Crystal, Space group, Theory, Result
MgAu2SnS4, I-4, PBEsol, E_f -0.4 eV per atom
MoW₂TaS₈, Pmm2, PBE+D3(BJ), volume 18 A^3/atom